Simulation summary

Compound & Space group & System & Functional & Remark & Result \\
\hline
monoclinic ZrO2(-111) hydroxylated to 4.5 bridged OH groups/nm² & - & O atom (in C2H7NOZr; bonded to H and Zr) of the adsorbed product of the step (O)2Zr(NMe2)2* + H2O → (O)2Zr(NMe2)(OH)* + HNMe2 (earlier: Zr(NMe2)4 binds at O-H and loses NMe2 as HNMe2, then the grafted group loses NMe2 as HNMe2 to another O-H), θ = 0.75 nm⁻² & r2SCAN on r2SCAN+rVV10 geometries & the product may have lower forms & ground-state Bader charge of O -1.30 e; Bader charge on O in the core-hole state, including the charge of the hole -0.77 e; screening electrons gained by the adsorbate with the core hole (Bader count, which overstates charge transfer) 0.28 \\
(101)-oriented α-cristobalite SiO2 with a single-silanol surface concentration of 4.9 × 10¹⁴ cm⁻² & - & O atom (in a molecule with no bond to the surface; bonded to S) of intact adsorbed MeSO3H, θ = 0.61 nm⁻² & r2SCAN on r2SCAN+rVV10 geometries & - & ground-state Bader charge of O -1.31 e; Bader charge on O in the core-hole state, including the charge of the hole -0.71 e; screening electrons gained by the adsorbate with the core hole (Bader count, which overstates charge transfer) 0.07 \\
OH-terminated m-HfO2(-111) (terminal OH: 2.3 nm⁻², bridging OH: 2.3 nm⁻²) & - & surface O atom (bonded to Hf, and to Hf of the adsorbate; level with the adsorbate-free surface's top heavy atom) beside the adsorbed product of the step (O)2Hf(C5H5)(NMe2)* + H2O → (O)2Hf(C5H5)(OH)* + HNMe2 (earlier: HfCp(NMe2)3 binds at O-H and loses NMe2 as HNMe2, then the grafted group loses NMe2 as HNMe2 to another O-H), θ = 0.76 nm⁻² & r2SCAN on r2SCAN+rVV10 geometries & the product may have lower forms & ground-state Bader charge of O -1.22 e; Bader charge on O in the core-hole state, including the charge of the hole -0.74 e \\
alpha-Al2O3 & No. 167 & C(Al)–H(i) pair, charge state +2 & DFT (r2SCAN) & - & ⟨q_Bader⟩ over 2 O atoms at 3.1 Å from the defect centre -1.66 e; atoms-in-molecules (AIM) charge of one oxygen atom 3.2 Å from the defect's center -1.67 e; atoms-in-molecules (AIM) charge of one aluminum atom 3.6 Å from the defect's center 2.52 e; atoms-in-molecules (AIM) charge of one oxygen atom 4.1 Å from the defect's center -1.67 e; ⟨q_Bader⟩ over 2 O atoms at 4.2 Å from the defect centre -1.67 e; atoms-in-molecules (AIM) charge of one aluminum atom 4.6 Å from the defect's center 2.50 e \\
HfZrO4 & Pc & Al on Hf's site next to a vacancy of O, polar orthorhombic phase, Hf and Zr in alternate (001) planes, charge -1, on the O site with 2 Hf at 2.13 to 2.25 Å and 2 Zr at 2.13 to 2.26 Å, atom: O with 1 Al at 1.93 Å, 2 Zr at 2.06 to 2.26 Å and 1 Hf at 2.57 Å, 1.9 Å from the defect & DFT (r2SCAN) & the vacancy's electrons may be shared out unevenly & ground-state Bader charge of O -1.44 e; change in O Bader charge relative to the perfect crystal -0.10 e \\
InGaZnO4 (amorphous, 6.9 surface OH per nm²) & - & surface O atom (bonded to Zn and Ga, and to Si of the adsorbate; 0.5 Å below the adsorbate-free surface's top heavy atom) beside reacted SiH2Cl2 (split into ClH2Si (on O) and Cl (on Ga)), θ = 0.86 nm⁻² & r2SCAN on r2SCAN+rVV10 geometries & one small patch, and a learned potential made the glass; the surface is metastable, as it has a lower form; other products may be lower & ground-state Bader charge of O -1.47 e; Bader charge on O in the core-hole state, including the charge of the hole -0.88 e \\
OZn & - & Mg(Zn)–Mg(Zn) pair, charge 0, atom: O with 2 Mg at 1.96 Å and 2 Zn at 1.97 Å, 2.0 Å from the defect & DFT (r2SCAN) & - & ground-state Bader charge of O -1.44 e; change in O Bader charge relative to the perfect crystal -0.17 e \\
amorphous HfO2 film with Ti3AlC(001) top and bottom electrodes & - & O atom (bonded to 1 Si at 1.65 Å and 2 Hf at 2.04 to 2.15 Å; bonded to the added Si; 4.6 Å into the amorphous HfO2 from the electrode's outer plane) at Si on Hf's site (3.2 Å into the amorphous HfO2 from the electrode's outer plane) in a stack & DFT (r2SCAN) & one small model of the interface; the stack's own moments are left out & ground-state Bader charge of O -1.52 e; screening charge (electrons gained) on the core-hole atom in bands within roughly 1 eV of EF 0.00 \\